We ran DFT-PBEsol on griceite (LiF) and found that its formation energy per atom is -2.97 eV per atom. Measurements on LiF (Fm-3m) find a formation enthalpy of -617 kJ/mol (298 K). We ran DFT-PBEsol on Hf2NbN3 (space group P-3m1, no. 164) and found that its formation energy per atom is -1.65 eV per atom. When TaC (space group P-62m) is calculated with DFT (LDA) (remark: doubtful: it includes the strain energy of another functional's geometry), the formation energy per atom is -0.14 eV per atom. In the lab, TaC (Fm-3m) shows a formation enthalpy of -144.7 kJ/mol (298 K). We ran DFT-PBEsol on VPd2 (space group Immm, no. 71) and found that its formation energy per atom is -0.31 eV per atom. We ran MACE-MPA-0 (machine-learned potential) on B2AlP2As (space group P3m1, no. 156) (remark: doubtful: it relaxed to a cell whose proportions differ from the given one's by over 8%) and found that its formation energy per atom is -0.09 eV per atom. We ran DFT-r2SCAN on LaPS4 (space group I-4, no. 82) (remark: doubtful: it includes the strain energy of another functional's geometry) and found that its formation energy per atom is -1.19 eV per atom. When InSbNAs (space group P3m1, no. 156) is calculated with DFT-PBEsol, the formation energy per atom is 0.33 eV per atom. We ran DFT-r2SCAN on SnZnS2 (space group P-4m2, no. 115) and found that its formation energy per atom is -0.45 eV per atom. When NaNGeO (space group R3m, no. 160) is calculated with DFT-PBEsol, the formation energy per atom is -0.21 eV per atom. When ScIrSi3 (space group I4mm, no. 107) is calculated with DFT-r2SCAN, the formation energy per atom is -0.66 eV per atom. We ran DFT-PBEsol on TiVB2 (space group P4/mmm) and found that its formation energy per atom is -0.40 eV per atom. We ran DFT-r2SCAN on TiIrAl2 (space group I-4m2, no. 119) and found that its formation energy per atom is -0.73 eV per atom.